compound; case; theory; remark; result
HCl adsorbed on amorphous Al2O3 with 7.2 F per nm²; coverage 0.90 per nm², intact; RPBE-D3//r²SCAN+rVV10; "not checked against measurements; one small patch, and a learned potential made the glass; the surface is metastable, as it has a lower form; a bond of the surface opens"; adsorption energy (negative if bound) -0.59 eV
tricarbonyl(1,3-cyclohexadiene)ruthenium adsorbed on hydroxylated monoclinic HfO2(-111), with 2.3 terminal OH and 2.3 bridging OH per nm²; coverage 0.76 per nm², intact; rev-vdW-DF2//r²SCAN+rVV10; not checked against measurements; adsorption energy (negative if bound) -0.75 eV
SiMe3(OMe) adsorbed on Si(100)-(2×1), with one H on each dimer atom; coverage 0.85 per nm², intact; rev-vdW-DF2//r²SCAN+rVV10; not checked against measurements; adsorption energy (negative if bound) -0.35 eV
Si(CH₃)₃(N(C(CH₃)(NCH₃))(CH₃)) in the adsorbed state on the (0001) face of Ru; -; r²SCAN+rVV10//rev-vdW-DF2; the same calculation in rev-vdW-DF2 missed its lab check; "adsorption energy E_ads (negative = bound) -2.45 eV; formation energy ΔEf with respect to gaseous CH₄, NH₃, SiH₄ and H₂ 3.14 eV"